Computed values

crystal  space group  case  method  result
Nb4Rh  R-3m  -  PBEsol+DMFT  largest lasting moment of a d shell in the paramagnet 0.090 μB; largest instantaneous moment of a d shell 1.742 μB; mass enhancement of the quasiparticles 1.123
HfMoSi4C6  Pmm2  -  PBEsol+DMFT  largest lasting moment of a d shell in the paramagnet 0.097 μB; largest instantaneous moment of a d shell 1.722 μB; mass enhancement of the quasiparticles 1.076
HfCoGa5  P4/mmm  -  PBEsol+DMFT  largest lasting moment of a d shell in the paramagnet 0.074 μB; largest instantaneous moment of a d shell 1.336 μB; mass enhancement of the quasiparticles 1.094
Sr2Ru2NiIrAs4  C222  (010)-plane biaxial strain: -1.2%  PBEsol+DMFT  largest lasting moment of a d shell in the paramagnet 0.100 μB; largest instantaneous moment of a d shell 1.468 μB; mass enhancement of the quasiparticles 1.127
TiAlSi  P-62m  -  PBEsol+DMFT  largest lasting moment of a d shell in the paramagnet 0.233 μB; largest instantaneous moment of a d shell 1.668 μB; mass enhancement of the quasiparticles 1.190
VGe  P2_13  -  PBEsol+DMFT  largest lasting moment of a d shell in the paramagnet 0.186 μB; largest instantaneous moment of a d shell 1.902 μB; mass enhancement of the quasiparticles 1.283
Al2Ni3As  R-3m  on the lattice of Mg2Ni3As  PBEsol+DMFT  largest lasting moment of a d shell in the paramagnet 0.062 μB; largest instantaneous moment of a d shell 0.979 μB; mass enhancement of the quasiparticles 1.258
Ta2NiIrPt2Zn2  C222  (001)-plane biaxial strain: +0.8%  PBEsol+DMFT  largest lasting moment of a d shell in the paramagnet 0.243 μB; largest instantaneous moment of a d shell 1.013 μB; mass enhancement of the quasiparticles 1.262
Au2MnZrSe4  Fmm2  -  PBEsol+DMFT  largest lasting moment of a d shell in the paramagnet 4.731 μB; largest instantaneous moment of a d shell 4.761 μB
RhIn  P63/mmc  on the lattice of PdIn  PBEsol+DMFT  largest lasting moment of a d shell in the paramagnet 0.111 μB; largest instantaneous moment of a d shell 1.151 μB; mass enhancement of the quasiparticles 1.218
Pd7Al  Fm-3m  in the unit cell of Ag7Al  PBEsol+DMFT  largest lasting moment of a d shell in the paramagnet 0.094 μB; largest instantaneous moment of a d shell 0.712 μB; mass enhancement of the quasiparticles 1.192
TiCo4Cu3  I4/mmm  -  PBEsol+DMFT  largest lasting moment of a d shell in the paramagnet 0.710 μB; largest instantaneous moment of a d shell 1.624 μB; mass enhancement of the quasiparticles 2.192
Mn2IrGe  P4/mmm  -  PBEsol+DMFT  largest lasting moment of a d shell in the paramagnet 3.229 μB; largest instantaneous moment of a d shell 3.460 μB
ScTi2Si2  P4/mbm  -  PBEsol+DMFT  largest lasting moment of a d shell in the paramagnet 0.193 μB; largest instantaneous moment of a d shell 1.656 μB; mass enhancement of the quasiparticles 1.134
ReTiMoS6  P3m1  -  PBEsol+DMFT  largest lasting moment of a d shell in the paramagnet 0.131 μB; largest instantaneous moment of a d shell 1.735 μB; mass enhancement of the quasiparticles 1.048
RhNi2Zn3  P4/mmm  -  PBEsol+DMFT  largest lasting moment of a d shell in the paramagnet 0.045 μB; largest instantaneous moment of a d shell 1.046 μB; mass enhancement of the quasiparticles 1.254